Calculated properties

Task: estimate the HSE06 ΔSCF result for an O atom (bonded to 2 Si at 1.64 Å and 1 Y at 2.52 Å; 1.3 Å into the amorphous SiO2 from the interface) in a stack of amorphous Y₂O₃/amorphous SiO₂ heterostructure (remark: atoms' shifts narrowly missed their lab check; one small model of the interface; includes this model's interface dipole).
Answer: O 1s binding energy shift relative to the average inside the amorphous Y₂O₃ 3.72 eV

Q: What does r2SCAN ΔSCF on HSE06 geometries give for an O atom (bonded to 1 Si at 1.61 Å and 1 Hf at 2.14 Å with an angle of 125°; 0.7 Å into the amorphous SiO2 from the interface) in a stack of o-phase HfO₂(100) on an amorphous SiO₂ layer (remark: atoms' shifts narrowly missed their lab check; one small model of the interface; includes this model's interface dipole)?
A: The ΔBE(O 1s) vs. the o-HfO₂ interior mean is -0.30 eV.